HSE06 at r2SCAN's lattice predicts that V$_\text{O}$–H$_\text{i}$ in theta-aluminum(III) oxide (charge -1, at a 3-fold site of O, Cs symmetry, local vibrational mode: the 3rd highest of 3, a bend or wag of H across its bonds to Al and Al) has a harmonic wavenumber of 1165 cm-1.
DFT (r2SCAN) predicts that the Te$_\text{O}$ defect in alpha-quartz silicon(IV) oxide (μ$_{tot}$(q = +2) = 2 μB, μ$_{tot}$(q = +1) = 1 μB, q = +1 in a metastable atomic configuration) (remark: the carrier changes its orbital on the way; one vibration describes it poorly; from an extrapolated curve; such barriers missed their lab check, and real ones can be far lower) has a Marcus capture barrier (electron capture at charge +2) of 1.90 eV and a Marcus capture barrier (hole capture at charge +1) of 0.08 eV.
DFT (r2SCAN) gives an O atom (bonded to 2 Ga and 1 Zn; 3.45 Å from the defect) at an O vacancy (charge +2; the missing O was bonded to 2 Ga and 1 Zn; nearest metals Ga at 2.0 Å, Zn at 2.4 Å, Ga at 2.9 Å, Ga at 3.0 Å and Ga at 3.1 Å) in non-crystalline Ga-Zn oxide of metal composition Ga:Zn = 5:1 (remark: not checked against measurements; a learned potential made the glass; includes a lasting rearrangement of the glass; without the cell's charged background, about 0.2 eV higher per unit of positive charge; with the core hole its sign may differ) an initial-state O 1s binding-energy shift (relative to its element's mean in the defect-free film) of -0.22 eV and an initial-state O 1s binding-energy shift (relative to the same atom without the defect) of 0.07 eV.
B2GP-PLYP-D3(BJ)//ωB97X-D3(BJ) predicts that the gas-phase dissociative electron attachment e⁻ + RuMeF3 → RuF3⁻ + CH3 (remark: not checked against measurements; a ground state's spin is unsure) has a thermochemical threshold energy at 0 K of -0.97 eV.